Simulation summary

AlZnSbTe in P3m1, wavelength: 248; HSE06 with independent particles; HSE06 absorption coefficient at 248 nm 125.75 per μm; electronic dielectric constant ε∞ (HSE06, IPA) 8.09
PdO2 in Pbcn, wavelength: 248; HSE06 with independent particles; HSE06 absorption coefficient at 248 nm 134.72 per μm; electronic dielectric constant ε∞ (HSE06, IPA) 8.74